Crystal	Symmetry	System	Method	Remark	Result
Ga2LaSi2	P-3m1	(11-20)-oriented surface, d_slab = 12.8 Å	LDA	-	calculated bandgap energy 0.00 eV
Ir2NiPd	R-3m	(11-20)-oriented surface, d_slab = 4.0 Å	SOGGA	-	density of states N(E) averaged over approximately E_F ± 0.2 eV 1.833 states/eV per atom
B2Ca3GePd9	P-3m1	-	PBEsol+DMFT	-	largest long-lived d-shell local moment in the paramagnetic state 0.006 μB; instantaneous d-shell moment (maximum over sites) 0.662 μB
AsRh5Ti	P4/mmm	palladium substitutional on rhodium (Pd(Rh)) (11-fold site), 1 in every 20 substituted	r2SCAN+SOC	doubtful: the average over energy may be far from the value at the Fermi level itself, and can even change the other way	density of states N(E) averaged over approximately E_F ± 0.4 eV 0.728 states/eV per atom
GaRuSr2	R3m	-	OFR2	-	density of states N(E) averaged over approximately E_F ± 0.4 eV 0.692 states/eV per atom
Rb2ZnAsH	P21/m	(100) surface, 13.4 Å film	HSE06	-	calculated min. direct gap 1.918 eV
CuPtSc	I4mm	(1 0 0)-oriented surface, d_slab = 5.0 Å	PET-OMat-S (machine-learned potential)	-	γ_surf 1.70 J/m²
S2SeSr8Te5	Immm	-	r2SCAN	-	average volume per atom 34.5 Å³ per atom
BaBi2Zn2	P-3m1	(10-11)-oriented surface, d_slab = 10.8 Å	r2SCAN+SOC	-	calculated bandgap energy 0.00 eV
Ag4Bi4Ca3Pb	Cm	-	MN15-L	-	density of states N(E) averaged over approximately E_F ± 0.4 eV 0.119 states/eV per atom
MoSi2-type PdTi2	-	molybdenum substitutional on titanium (Mo(Ti)), 1 in every 18 substituted	optB86b-vdW	doubtful: it includes the strain energy of another functional's geometry	substitution energy 1.06 eV
S2Se2SnZr	C2/m	-	r2SCAN-L	doubtful: it includes the strain energy of another functional's geometry	heat of formation -0.99 eV atom⁻¹